| crystal | space group | system | theory | remark | result |
|---|---|---|---|---|---|
| cubic OsGe | P213 | (201)-oriented surface | r²SCAN | perhaps lowered by a distortion | surface energy per unit area 1.86 J/m^2 |
| tetragonal Cu14Ni15TiH16 | P4 | - | HSE | - | calculated energy gap 0.00 eV |
| hexagonal Zn2Sr2LiAs3 | P63/mmc | (0001)-oriented surface | r2SCAN+rVV10 | - | surface energy per unit area 0.67 J/m^2 |
| hexagonal Ga3CuLa2 | P-6m2 | - | r²SCAN | - | volume 23.3 Å^3/atom |
| tetragonal Nb4HfC5 | I4/mmm | - | GGA-PBEsol | - | density ρ 9.02 g/cm3; formation energy with respect to competing phases 14 meV per atom; DOS at the Fermi level 0.34 per eV per atom |
| MgCoHfO4 | P4122 | - | r2SCAN+U | - | volume 11.7 Å^3/atom |
| hexagonal Mg2Y2Si2Te | P63/mmc | - | r2SCAN+rVV10 | - | ΔEf -0.85 eV atom⁻¹ |
| K2BeF4 | Pnma | - | GGA-PBEsol | - | shear modulus G 13 GPa; modulus of elasticity 34 GPa |